## RuTi [Pm-3m], N trapped at a vacancy of Ru, N next to 1 Ru and 4 Ti
r2SCAN meta-GGA results
d_min(N-Ru): 2.01 Å
d_min(N-Ti): 2.03 Å
off-centre distance of nitrogen from the closest ideal ruthenium site (vacated): 1.34 Å